Calculated properties

At the rVV10 level, a sheet of NbS2 (space group R3m) (2 layers) shows a work function Φ of 5.50 eV.